MgK4I6 in Im-3m, cubic was studied in DD-r2SCANH with spin-orbit coupling, where its excess of the smallest direct bandgap over the fundamental bandgap at the DD-r2SCANH level equals 0.04 eV.

Within DD-r2SCANH with spin-orbit coupling, SnNa2Sb2 in I-42d, tetragonal is found to have an excess of the smallest direct bandgap over the fundamental bandgap at the DD-r2SCANH level of 0.01 eV.